Computed values

According to r2SCAN meta-GGA, HgMg3S4 [Pmn21] (at a temperature of 300 K) has a frequency below which heat is carried (50%) of 31 cm-1 and a frequency below which heat is carried (90%) of 159 cm-1.